{"formula": "InGaZnO4", "sg": "P2/m", "case": "Sn–Zn defect pair (SnGa–ZnGa), Ga and Zn ordered in rows, charge +1, spin 1/2, about C1 symmetry, nucleus: O with 1 Ga at 1.94 Å and 2 Zn at 2.06 to 2.11 Å, with the most spin", "xc": "hybrid DFT (HSE06)", "net p spin on the atom (in its PAW sphere) [electrons]": 0.648}
{"formula": "oxygen-assisted abstraction Rh(CH2CHCH2)3* + O* → Rh(CH2CHCH2)2* + CH2CH(CH2)O* on Rh(211) precovered with 7.9 O per nm²", "case": "1.78 nm² cell", "xc": "RPBE//rev-vdW-DF2", "remark": "the layer rearranges into a higher form than its reference, and a lower one may exist; the barrier may be far too high, as the path may not begin at the reactant's lowest pose; the surface itself rearranges; only an estimate, as no saddle converged", "activation barrier from the separately adsorbed reactants [eV]": 2.26}
{"formula": "shorted metal-ferroelectric-metal structure of Pca2_1 Hf0.5Zr0.5O2(001) with W(110) as top and bottom electrodes", "case": "8 cation planes thick, ordered alloy, bcc W strained to fit the film, abrupt single-domain model, polarization counted from cubic fluorite, with Ru in place of the metal of the electrode's first plane at its top interface, at the bottom electrode", "xc": "r²SCAN+rVV10", "remark": "this method missed its lab check; an electrode reconstructed; includes any change in the interface's bonding", "change in the electron barrier on polarization switching (pointing away from the electrode minus toward it) [eV]": -0.42, "effective screening length [Å]": -0.031}
{"formula": "SiH3N(CH3)2(ads) → N(CH3)2(ads) + SiH3(ads) on TaSi2(10-12) (Si termination, F precoverage 15.7 nm⁻²)", "case": "1.53 nm² cell", "xc": "r²SCAN+rVV10//rev-vdW-DF2", "remark": "the same calculation in rev-vdW-DF2 missed its lab check on clean surfaces' barriers; the surface itself rearranges; the layer rearranges into a lower form than its reference; it may split as it lands; the layer has a lower arrangement that the search missed; the barrier may be too high, as the path starts above the reactants' lowest state; counts from the reactant's rearranged layer; the top may be too high, as its layer is in a higher form than the reactant's; the search may have missed a lower arrangement of the layer; may include a further rebuilding of the surface; only an estimate, as no saddle converged", "activation barrier from the adsorbed reactant [eV]": 1.97}